Calculated properties

crystal  case  theory  remark  C 1s core ionization energy (relative to the vacuum level of the surface with no adsorbate, calibrated using one experimental peak) [eV]
a-HfO₂ (6.7 OH/nm²)  C atom (in C9H17N2Zr; bonded to 3 H and N; C-N 1.46 Å; one of 3 alike) of the adsorbed product of the step O-H* + ZrCp(NMe2)3 → O-Zr(C5H5)(NMe2)2* + HNMe2, adsorbed at a surface density of 0.84 × 10¹⁴ per cm²  HSE06 ΔSCF on r2SCAN+rVV10 geometries  its lab check passed, but had no case like this; one small patch, and a learned potential made the glass; the product may have lower forms  289.70